LDA predicts that a neutral N interstitial in B2 RuAl [Pm-3m] (32-atom cell, Ru-rich) (remark: doubtful: it includes the strain energy of another functional's geometry) has a defect formation energy of -0.4 eV.
r2SCAN gives the neutral point defect V$_{Au}$ (16-fold site) in CaAu$_{5}$ [#216] (Ca-rich limit, 24-atom supercell) a defect formation energy of -0.1 eV.
r2SCAN gives the neutral point defect V$_{O}$ (next to 4 Zr) in ordered Hf$_{0.2}$Zr$_{0.8}$O$_{2}$ [#87] (45-atom supercell, referenced to the pure elements) a defect formation energy of 6.5 eV.
MACE-MPA-0 (machine-learned potential) predicts that the neutral point defect V$_{In}$ in CuAu-type copper indium selenide (32-atom supercell, referenced to the pure elements) has a defect formation energy of 2.1 eV.
PBEsol predicts that a neutral O vacancy (site 1 of 4) in LaYH2O4 [Pm] (32-atom cell, from the pure elements) has a defect formation energy of 6.7 eV.
r2SCAN predicts that the neutral point defect As$_{Sb}$ in ordered AlAs$_{0.5}$Sb$_{0.5}$ [#160] (28-atom supercell, referenced to the pure elements) has a defect formation energy of -0.8 eV.
PBEsol gives the neutral point defect V$_{Hf}$ (3-fold site) in Hf$_{2}$Mo$_{2}$C$_{3}$ [#160] (28-atom supercell, referenced to the pure elements) a defect formation energy of 4.3 eV.
PBE+D3(BJ) predicts that the neutral point defect O$_{i}$ in ordered MoS$_{1.5}$Te$_{0.5}$ [#156] (24-atom supercell, referenced to the pure elements) has a defect formation energy of 1.0 eV.
PBE+D3(BJ) predicts that the neutral point defect V$_{W}$ in WMoS$_{2}$Se$_{2}$ [#156] (24-atom supercell, referenced to the pure elements) has a defect formation energy of 5.2 eV.
PBE predicts that a neutral Cu-on-Ag antisite in PdAgCu2 [P4/mmm] (32-atom cell, from the pure elements) (remark: doubtful: it includes the strain energy of another functional's geometry) has a defect formation energy of -0.4 eV.
PBE predicts that the neutral point defect V$_{W}$ in tungstia [#113] (W-rich limit, 32-atom supercell) has a defect formation energy of 12.4 eV.
PBE+D3(BJ) gives a neutral Bi-on-Te antisite (3-fold site) in Bi2Sb2Se3Te3 [P-1] (30-atom cell, from the pure elements) a defect formation energy of 0.6 eV.
PBE predicts that the neutral point defect Nb$_{Na}$ in NaLiNb$_{2}$O$_{6}$ [#146] (40-atom supercell, referenced to the pure elements) (remark: doubtful: it includes the strain energy of another functional's geometry) has a defect formation energy of 2.2 eV.
PBEsol gives a neutral Te vacancy (site 1 of 6) in a sheet of Bi3SbTe6 (20-atom cell, from the pure elements) a defect formation energy of 1.3 eV.
rev-vdW-DF2 predicts that the neutral point defect B$_{i}$ in Ga$_{2}$BAs$_{3}$ [#156] (24-atom supercell, referenced to the pure elements) (remark: doubtful: it includes the strain energy of another functional's geometry) has a defect formation energy of 2.3 eV.
PET-OMAD-S+D3(BJ) (machine-learned potential) predicts that the neutral point defect Ti$_{Hf}$ in ordered Hf$_{0.5}$Ti$_{0.5}$O$_{2}$ [#113] (24-atom supercell, referenced to the pure elements) has a defect formation energy of 1.5 eV.
PBE gives the neutral point defect Mg$_{i}$ in magnesium ditantalate [#31] (36-atom supercell, referenced to the pure elements) (remark: doubtful: it includes the strain energy of another functional's geometry) a defect formation energy of -0.7 eV.
LDA gives the neutral point defect Cl$_{Br}$ in ordered NaCl$_{0.5}$Br$_{0.5}$ [#166] (28-atom supercell, referenced to the pure elements) a defect formation energy of -0.3 eV.
PBEsol predicts that the neutral point defect V$_{Al}$ (site 1 of 2) in InAl$_{3}$NAs$_{3}$ [#8] (32-atom supercell, referenced to the pure elements) has a defect formation energy of 3.7 eV.
PBE predicts that the neutral point defect H$_{i}$ in W$_{3}$MoS$_{4}$Te$_{4}$ [#6] (24-atom supercell, referenced to the pure elements) (remark: doubtful: it includes the strain energy of another functional's geometry) has a defect formation energy of 0.7 eV.
MACE-MPA-0 (machine-learned potential) gives the neutral point defect V$_{Sc}$ in Y$_{2}$ScAlN$_{4}$ [#166] (32-atom supercell, referenced to the pure elements) a defect formation energy of 8.4 eV.
SevenNet-0 (machine-learned potential) gives the neutral point defect Ti$_{Sn}$ (site 1 of 2) in TiSn$_{3}$O$_{8}$ [#21] (36-atom supercell, referenced to the pure elements) a defect formation energy of -4.0 eV.
MACE-MPA-0 (machine-learned potential) predicts that the neutral point defect H$_{i}$ in ScAl$_{3}$C$_{3}$ [#194] (56-atom supercell, referenced to the pure elements) has a defect formation energy of 0.5 eV.
PET-OMat-S (machine-learned potential) predicts that the neutral point defect W$_{i}$ in TaW$_{2}$MoSe$_{8}$ [#25] (24-atom supercell, referenced to the pure elements) (remark: doubtful: it includes the strain energy of another functional's geometry) has a defect formation energy of 2.9 eV.